First-principles data

Within r²SCAN+U shifted to the HSE06 gap, VSbP₂O₈ [P2₁/m] is found to have a refractive index at 589 nm (nearly perpendicular to the bc plane) of 1.78, a refractive index at 589 nm (at 5° from c) of 1.83 and a refractive index at 589 nm (along b) of 1.90. Within r²SCAN shifted to the HSE06 gap, Al₄BaO₇ [Pmn2₁] is found to have a refractive index at 589 nm (along a) of 1.65, a refractive index at 589 nm (along b) of 1.66 and a refractive index at 589 nm (along c) of 1.66. Within r²SCAN shifted to the HSE06 gap with spin–orbit coupling, PbAgNaBr₄ [Imma] is found to have a refractive index at 589 nm (along a) of 2.12, a refractive index at 589 nm (along b) of 2.16 and a refractive index at 589 nm (along c) of 2.14. ordered AgI₀.₂₅Br₀.₅Cl₀.₂₅ [I4̄2m] was studied in r²SCAN+rVV10 shifted to the HSE06 gap, where its refractive index at 589 nm (across c) equals 2.10 and its refractive index at 589 nm (along c) equals 2.13.